We ran r2SCAN on the 193Ir Mössbauer spectrum of Ca3LaIr8 (P3m1) and found that its mean isomer shift against Ir metal is 1.21 mm/s.
We ran r2SCAN on the Mössbauer hyperfine parameters of 193Ir in Ti4Ir5In (P4/mmm, #123) and found that its mean isomer shift against Ir metal is 0.93 mm/s.
When the Mössbauer hyperfine parameters of 193Ir in La2Ni5Ir5 (Pmmm, #47) is calculated with r2SCAN, the mean isomer shift against Ir metal is 1.43 mm/s.
When the Mössbauer hyperfine parameters of 193Ir in Ca2MnIr3Si4 (P-4m2, #115) is calculated with r2SCAN, the mean isomer shift against Ir metal is 1.14 mm/s.
When the Mössbauer hyperfine parameters of 193Ir in Ba2Ir3O10 (C2/m, #12) is calculated with r2SCAN, the mean isomer shift against Ir metal is 0.11 mm/s.
We ran r2SCAN on the Mössbauer hyperfine parameters of 193Ir in Ti5FeIr6 (Immm, #71) and found that its mean isomer shift against Ir metal is 1.17 mm/s.
We ran r2SCAN on the Mössbauer hyperfine parameters of 193Ir in Tm5Ir3 (P4/ncc, #130) and found that its mean isomer shift against Ir metal is 2.58 mm/s.
We ran r2SCAN on the Mössbauer hyperfine parameters of 193Ir in Fe3Ni2Ir4 (C2/m, #12) and found that its mean isomer shift against Ir metal is 0.61 mm/s.
We ran r2SCAN on the Mössbauer hyperfine parameters of 193Ir in Ti3FeIr2Ga2Al (Amm2, #38) and found that its mean isomer shift against Ir metal is 1.19 mm/s.
When the Mössbauer hyperfine parameters of 193Ir in MnRh2Ir5 (I4/mmm, #139) is calculated with r2SCAN, the mean isomer shift against Ir metal is 0.44 mm/s.
We ran r2SCAN on the 193Ir Mössbauer spectrum of SrIr6In6 (Immm) and found that its mean isomer shift against Ir metal is -0.80 mm/s.
We ran r2SCAN on the 193Ir Mössbauer spectrum of MgIrGa4 (C2/m) and found that its mean isomer shift against Ir metal is 0.01 mm/s.
We ran r2SCAN on the Mössbauer hyperfine parameters of 193Ir in TiW2Ir9 (P4/mmm, #123) and found that its mean isomer shift against Ir metal is 0.47 mm/s.
We ran r2SCAN on the Mössbauer hyperfine parameters of 193Ir in NiRh6Ir5 (Cmmm, #65) and found that its mean isomer shift against Ir metal is 0.57 mm/s.
When the 193Ir Mössbauer spectrum of LiTh2Ir4Si3 (P-4m2) is calculated with r2SCAN, the mean isomer shift against Ir metal is 0.79 mm/s.
When the Mössbauer hyperfine parameters of 193Ir in La4Ir2Au (Pnma, #62) is calculated with r2SCAN, the mean isomer shift against Ir metal is 3.61 mm/s.
When the Mössbauer hyperfine parameters of 193Ir in Y2Ir4CuGa3 (P-4m2, #115) is calculated with r2SCAN, the mean isomer shift against Ir metal is 0.53 mm/s.
We ran r2SCAN on the Mössbauer hyperfine parameters of 193Ir in FeRh2Ir5 (I4/mmm, #139) and found that its mean isomer shift against Ir metal is 0.41 mm/s.
We ran r2SCAN on the Mössbauer hyperfine parameters of 193Ir in Ti2NiIr2AuAl2 (P-4m2, #115) and found that its mean isomer shift against Ir metal is 0.69 mm/s.
When the Mössbauer hyperfine parameters of 193Ir in Y3Ir2Si (Pnma, #62) is calculated with r2SCAN, the mean isomer shift against Ir metal is 1.93 mm/s.
We ran r2SCAN on the Mössbauer hyperfine parameters of 193Ir in Ir7Sn4B3 (P63/m, #176) and found that its mean isomer shift against Ir metal is -0.65 mm/s.
When the 193Ir Mössbauer spectrum of Mg2Ir3Al9 (Cmcm) is calculated with r2SCAN, the mean isomer shift against Ir metal is 0.85 mm/s.
When the Mössbauer hyperfine parameters of 193Ir in CaMgIr (P-62m, #189) is calculated with r2SCAN, the mean isomer shift against Ir metal is 1.60 mm/s.
We ran r2SCAN on the Mössbauer hyperfine parameters of 193Ir in MoMnIr6 (P4/mmm, #123) and found that its mean isomer shift against Ir metal is 0.49 mm/s.